rev-vdW-DF2//r2SCAN+rVV10 run on TiN(111) capped with a complete NH layer in place of the next N layer, reaction Ru(dmbd)(CO)3 → Ru(dmbd)(CO)2* + CO (Ru(dmbd)(CO)3 = tricarbonyl(2,3-dimethylbutadiene)ruthenium), cell footprint 0.93 nm² (remark: not checked against measurements; a product has no bond to the surface, and might desorb) finished: reaction energy (from the separated reactants to the adsorbed products) = 0.88 eV, reaction energy (from the separated reactants to the separated products) = 1.07 eV, desorption energy of the gaseous product = 0.20 eV
rev-vdW-DF2//r2SCAN+rVV10 run on clean copper (111) surface, reaction HfCl4 → HfCl3* + Cl* at a full inhibitor layer of butanoic acid (bound by nPrCOOH → C4H7O2* + ½ H2; 6.1 per nm²), less one molecule per cell,, cell footprint 1.48 nm² (remark: not checked against measurements; the inhibitors move aside, over an unknown barrier) finished: reaction energy (from the separated reactants to the adsorbed products) = -1.22 eV
r2SCAN+rVV10 run on hydroxylated monoclinic HfO₂(-111) slab with a terminal OH density of 2.3 nm⁻² and a bridging OH density of 2.3 nm⁻², reaction [C4H9S]* + MoO2Cl2 → Cl* + [C4H9S]MoO2Cl at a full inhibitor layer of butanethiol (bound by BuSH + OH* → C4H9S* + H2O; 3.8 per nm²), cell footprint 1.31 nm² (remark: not checked against measurements) finished: reaction energy (from the separated reactants to the separated products) = 0.38 eV
rev-vdW-DF2//r2SCAN+rVV10 run on β-Si₃N₄(0001) surface terminated with 6.0 Si-H and 6.0 NH groups per nm², reaction N-H* + Ru(tmm)(CO)3 → N-Ru(CO)3(tmm·H)* (Ru(tmm)(CO)3 = tricarbonyl(trimethylenemethane)ruthenium), cell footprint 1.50 nm² (remark: not checked against measurements) finished: reaction energy (from the separated reactants to the adsorbed products, with the surface annealed) = 0.35 eV
optB88-vdW//r2SCAN+rVV10 run on bare Ru(0001), reaction HfCl4 → HfCl3* + Cl* at a full inhibitor layer of 1-octanethiol (bound by OctSH → C8H17S* + ½ H2; 5.7 per nm²), less one molecule per cell,, 1.57 nm² cell (remark: not checked against measurements; the reference layer relaxed to a lower form) finished: reaction energy (from the separated reactants to the adsorbed products) = -1.01 eV
r2SCAN+rVV10 run on Mo(110)-(2×1)-O (0.5 ML, threefold hollow sites), reaction HfCl4 → HfCl3* + Cl* at a full inhibitor layer of (dimethylamino)trimethylsilane (bound by SiMe3(NMe2) → SiC3H9* + C2H6N*; 1.1 per nm²), less one molecule per cell,, cell footprint 1.82 nm² (remark: not checked against measurements) finished: reaction energy (from the separated reactants to the adsorbed products) = -2.87 eV
optB88-vdW//r2SCAN+rVV10 run on amorphous Si₂N₂O (1.7 NH₂/nm², 3.4 OH/nm², 3.4 NH/nm²), reaction Ru(dmbd)(CO)3 → Ru(dmbd)(CO)2* + CO (Ru(dmbd)(CO)3 = tricarbonyl(2,3-dimethylbutadiene)ruthenium), cell footprint 1.18 nm² (remark: not checked against measurements; its edge-sharing tetrahedra may be unusually reactive; one patch of a glass that a learned potential made; the slab has a lower form) finished: reaction energy (from the separated reactants to the adsorbed products) = 0.44 eV, reaction energy (from the separated reactants to the separated products) = 0.70 eV, desorption energy of the gaseous product = 0.26 eV
optB88-vdW//r2SCAN+rVV10 run on H-terminated Si(110) (one H per top-layer Si atom), reaction Ru(tmm)(CO)3 → Ru(tmm)(CO)2* + CO (Ru(tmm)(CO)3 = tricarbonyl(trimethylenemethane)ruthenium), cell footprint 1.25 nm² (remark: not checked against measurements) finished: reaction energy (from the separated reactants to the adsorbed products) = 0.44 eV, reaction energy (from the separated reactants to the separated products) = 0.64 eV, desorption energy of the gaseous product = 0.19 eV